Calculated properties

Compound	System	Method	Remark	Result
fluorine incorporated in place of oxygen in an amorphous oxide of In, Ga and Zn in the atomic ratio 1:3:6	at an O site originally bonded to Ga at 1.82 Å, Ga at 1.90 Å, Zn at 2.02 Å, Fermi level at the conduction band minimum, against ½F2 and ½O2	DD-PBE0	a learned potential made the glass; not checked against measurements; one site in one model	E^f (q = +1) -0.36 eV
F-doped amorphous In-Ga-O (one F_O, In:Ga = 1:5)	at an O site originally bonded to Ga at 1.84 Å, Ga at 1.90 Å, Ga at 1.98 Å, Fermi level at the conduction band minimum, against ½F2 and ½O2	HSE06 (relaxed in HSE06)	a learned potential made the glass; not checked against measurements; one site in one model	E^f (q = +1) -0.14 eV; E^f (q = -1) 1.08 eV
O vacancy filled by one H in amorphous In-Ga-Zn oxide, In:Ga:Zn atomic ratio 10:1:1	mean over 5 sites with 4 In around the site, Fermi level at the conduction band minimum, against ½O2 and ½H2	HSE	a learned potential made the glass; not checked against measurements; some of its traps are shallow in r2SCAN, and may ionise in a larger cell	E^f (q = -1) 4.70 eV
Al(CH3CH(CH2)CH3)3F adsorbed on Al-terminated RuAl(100)	-	RPBE//rev-vdW-DF2	the same calculation in rev-vdW-DF2 missed its lab check	ΔE_f [Al(s), CH4(g), HF(g), H2(g) reference] 7.45 eV